Simulation summary

When a (211)-oriented AgMg2GaSe4 surface [I-42m] is calculated with DFT (r2SCAN), the surface formation energy is 0.57 J m⁻².
We ran DFT (r2SCAN) on ReAl12 [Im-3] and found that its volume is 16.1 Å³ per atom.
We ran r2SCAN+rVV10 on Bi3AsTe6 [R3m] and found that its D_calc is 7.30 g/cm³, its signed distance to the hull of all other phases (positive above) is 22 meV atom⁻¹ and its cohesive energy (E_coh) is 2.73 eV/atom.
When a (001)-oriented SrRhAl4 surface [Pmma] is calculated with r2SCAN+rVV10, the surface formation energy is 1.06 J m⁻².
We ran r2SCAN+rVV10 on AuTe2I [Pmma] and found that its bulk modulus B_0 is 39 GPa.
We ran hybrid DFT (HSE06) on Zn3Ti2O7 [Cmc2_1] and found that its theoretical bandgap energy is 4.23 eV.
We ran derived from AMSET without the carriers' screening of phonons (r2SCAN's bands fitted to HSE06's, with spin-orbit coupling), and from the phonons' Boltzmann equation (r2SCAN+rVV10) on sulvanite-type Cu3VTe4 [P-43m] and found that its peak n-type ZT at 600 K with the lattice thermal conductivity scaled from 300 K is 0.716.
When IrCu2Ga7 [P4/mnc] is calculated with r2SCAN, for the best-conducting or the mean polarisation (remark: above a zero of ε1 at 1.69 eV that is too damped to count), the energy ħω_pl of the lowest plasma resonance (highest-conductivity or mean polarisation) is 15.05 eV.
When Al2Sn4O10(O2) [P-1] is calculated with DD-RSH-CAM with spin-orbit coupling, the theoretical bandgap energy is 5.61 eV.
When ScAl3N4 [Cm] (temperature: 300, mass of: Sc, mass: 88.9) is calculated with Boltzmann equation in r2SCAN, with Sc's mass set to 88.9, the wave-like tunneling fraction of the lattice thermal conductivity at 300 K from the Boltzmann transport equation in r2SCAN with the mass of one element altered is 0.00 %, the four-phonon scattering fraction for heat-carrying modes at 300 K from the Boltzmann transport equation with r2SCAN and an altered atomic mass for one element is 2.0 %, the phonon mean free path at 50% cumulative lattice thermal conductivity at 300 K (BTE, r2SCAN, one element's mass changed) is 166.4 nm, the r2SCAN phonon thermal conductivity in the a direction at 300 K from Boltzmann transport theory with one element's mass artificially altered is 59.38 W m-1 K-1, the b-axis lattice thermal conductivity at 300 K (BTE, r2SCAN) with the atomic mass of one element changed is 90.75 W m-1 K-1 and the phonon thermal conductivity in the c direction at 300 K from the BTE with r2SCAN force constants and one element assigned a different mass is 59.07 W m-1 K-1.
We ran DFT (r2SCAN) on a (0001)-oriented C40 TiSi2 surface and found that its surface formation energy is 1.88 J m⁻².
We ran DFT (r2SCAN) on Bi2GeO5 [Cmc2_1] and found that its lattice thermal conductivity along the most conductive direction at 300 K (BTE, r2SCAN) is 1.90 W m-1 K-1.